When the reaction P2(g) → P2* (adsorption of a growth species) on clean Ge(001)-2×1 (2.56 nm² cell) is calculated with rev-vdW-DF2//r2SCAN+rVV10 (remark: not checked against measurements), the energy change on adsorption ΔE is -2.00 eV.
We ran HSE06-D3//r2SCAN+rVV10 on AlMe3 adsorbed on fluorinated wurtzite ZnO(10-10), with 11.9 F per nm² (coverage 0.75 × 10¹⁴ cm⁻², molecular state) (remark: not checked against measurements; the surface is metastable, as it has a lower form; a bond of the surface opens) and found that its binding energy relative to ½ Al2Me6(g) (negative = more stable than the free dimer) is -1.08 eV.